DFT results

According to DD-RSH-CAM, an antimony substitutional (Sb_{Si}) in diamond cubic Si in No. 227 (remark: a further charge may be stable; this method missed its lab check) has a maximum stable charge state of 1 e and a lowest stable charge state q of 0.00 e.

According to optB88-vdW//r2SCAN+rVV10, the reaction C2H5O* → C2H4O + H* at a full inhibitor layer of ethanol (bound by EtOH → C2H5O* + ½ H2; 4.2 per nm²) on clean (111) facet of Pt (1.67 nm² cell) (remark: r2SCAN+rVV10 missed its lab check on layers' densities and losses; other bonds change too) has an activation energy (E_act) of 0.93 eV, a reaction energy excluding product desorption of 0.79 eV, a reaction energy to the separated products of 1.61 eV and a by-product desorption energy of 0.82 eV.

At the LDA level, wurtzite AlN with Zn on 4.17% of the cation sites and Ta on 2.08% of the cation sites (stress-free, one quasi-random Al45Zn2TaN48 cell) (remark: the same calculation in HSE06 missed its lab check) shows a theoretical band gap (counting any defect levels) of 2.82 eV.

According to PBEsol ΔSCF on r2SCAN+rVV10 geometries, a C atom (bonded to 2 C and O, and to N of the surface) of intact adsorbed acetylacetone (enol) on clean β-Si3N4(0001) surface (coverage 0.67 per nm²) (remark: its lab check passed, but had no case like this; the surface is metastable, as it has a lower form; at best metastable, as a reacted form is lower) has a C 1s core-level binding energy (CLBE, from the surface's pre-adsorption vacuum level, aligned to one measured peak) of 293.82 eV.

According to rev-vdW-DF2 on r2SCAN+rVV10 geometries, single Mg adatom on a free-standing pristine 1T-HfSe2 monolayer (remark: the same calculation in r2SCAN+rVV10 missed its lab check; may not be converged) has a depth of the deepest binding site below the free-atom energy (positive if bound) of 1.09 eV and an energy at the penetration transition state, referenced to the free atom of 1.67 eV.

At the HSE06 on r2SCAN+rVV10 geometries level, a 3-layer stack of WSi2N4 in AbBcBbA BcCaCcB AbBcBbA stacking (sites lettered from the bottom, anions in capitals) (remark: not checked against measurements) shows a projected weight of the lowest-energy conduction band state on layer 2 from the bottom of 100 % and a projected weight of the lowest-energy conduction band state on layer 3 from the bottom of 0.00 %.

At the HSE06 on r2SCAN geometries level, an O atom (bonded to 1 In and 3 Zn; to 3 Zn without the defect; 3.71 Å from the defect) at interstitial H (charge -1; as a hydroxyl; nearest metals Zn at 2.4 Å, In at 2.5 Å, Zn at 2.6 Å, In at 2.6 Å and Zn at 2.8 Å) in amorphous In-Zn mixed oxide with a molar In-to-Zn ratio of 1:3 (remark: such values missed their lab check; a learned potential made the glass; metals trap two of the electrons, and in HSE06 such forms are almost never as stable as charge +1; includes a lasting rearrangement of the glass) shows a ¹⁷O quadrupolar coupling constant C_Q of 1.56 MHz.

At the r²SCAN level, an In atom (bonded to 5 O at 2.01 to 2.34 Å) in low-density a-InGaZnO4 (ρ = 4.75 g/cm³) (defect-free, quenched sample 6) (remark: such values missed their lab check, which had only other elements; a learned potential made the glass) shows a ¹¹⁵In quadrupolar coupling constant C_Q of -224 MHz and an asymmetry parameter of the nuclear quadrupole interaction of 0.76.